* CsYHgBr6 (space group P312): r2SCAN (remark: doubtful) hole mass (harmonic mean over directions) 4.507 m_e